crystal  system  method  result
gaseous Nb(OMe)⁺  quartet, cation of: methoxoniobium  ωB97X-D3(BJ)  Nb partial atomic charge (Hirshfeld) 0.94 e; Hirshfeld fragment charge of CH3O 0.06 e; Nb Hirshfeld spin population 3.00; Hirshfeld spin density on the methoxy group 0.00
gaseous Nb(vinyl)F4⁺  doublet, cation of: tetrafluoro(vinyl)niobium  ωB97X-D3(BJ)  Nb partial atomic charge (Hirshfeld) 1.26 e; vinyl group Hirshfeld charge 0.36 e; Hirshfeld charge on each F atom -0.15 e; Nb Hirshfeld spin population 0.09; Hirshfeld ρ_spin(vinyl) 0.87; spin population (Hirshfeld) of each fluorine atom 0.01
gaseous NbO2⁻  singlet, anion of: niobium dioxide  ωB97X-D3(BJ)  Nb partial atomic charge (Hirshfeld) 0.07 e; Hirshfeld charge on each O atom -0.53 e
gaseous Nb(NtBu)H3  name: (tert-butylimido)trihydridoniobium  ωB97X-D3(BJ)  Nb partial atomic charge (Hirshfeld) 0.69 e; NtBu Hirshfeld charge -0.16 e; charge from Hirshfeld population analysis on each terminal H bound to the central Nb -0.18 e